compound	system	functional	remark	result
the reaction Mo(CH2CHCH2)Cp(CO)2* → MoCp(CO)2* + CH2CHCH2* on Mo(110) precovered with 1.7 CH2CHCH2 per nm²	1.75 nm² cell	rev-vdW-DF2	-	d_TS(Mo-C), breaking bond 2.94 Å; magnitude of the TS imaginary frequency with the slab atoms held fixed 84 cm^-1; net atomic Bader charges summed over the adsorbate in the transition state -2.58 e; E_ZPE(TS) − E_ZPE(IS) -0.02 eV
aqueous oxidation of the Si-P bond of SiH2(OH)-PH2 (a cluster model of phosphorus-doped silicon) by peracetic acid	with 3 extra water molecules treated explicitly, 1 mol L⁻¹ etchant, oxidation via a multistep mechanism	PBE0-D3(BJ)/SMD//B3LYP-D4	this method missed its lab check; the change with temperature is unreliable; B3LYP-D4 and ωB97M-V disagree, so the saddle may be misplaced	log10 of the pseudo-first-order Eyring rate constant per bond in s⁻¹ at 80 °C and 1 mol/L etchant 0.5